Calculations on *MoO₂(NH)Br → *MoO₂(HBr)N on β-Mo₂N(001) (Mo/N termination) with rev-vdW-DF2 (remark: this method missed its lab check; the program warned about an electronic state; a reactant or product has no intact minimum) yield an intrinsic activation energy of the surface step, from the adsorbed reactant of 2.40 eV.
Calculations on the band of the antisymmetric C-H stretch of CH2 bonded to C and S (mixed with the antisymmetric C-H stretch of CH3 bonded to C; one mode per cell) at the reacting site after the step EtSH → SEt* + H* (EtSH dissociates at a bond to H) on clean Mo(110) surface (1.1 nm² cell) with r²SCAN+rVV10 (remark: not checked against measurements; the product may have lower forms) yield an IR band intensity per simulation cell (electric field along the surface normal) of 0.2 km/mol.